Within rev-vdW-DF2 with spin-orbit coupling, monolayer ZrS2 on a polar monolayer of α-In2Se3-type Ga2Se3 (1×1 on 1×1 cells, the polar layer strained to fit, as the polar layer's dipole switches from away from ZrS2 to toward it) (remark: not checked against measurements; rough, as the gap is nearly or fully closed) is found to have a VBO change (ZrS<sub>2</sub> edge minus polar-layer edge) of -0.389 eV, a conduction-band offset shift Δ[E<sub>c</sub>(ZrS<sub>2</sub>) − E<sub>c</sub>(polar layer)] of -0.396 eV and a variation of the average electric potential at the ZrS<sub>2</sub> atomic positions, measured from the corresponding polar-layer average of 0.422 V.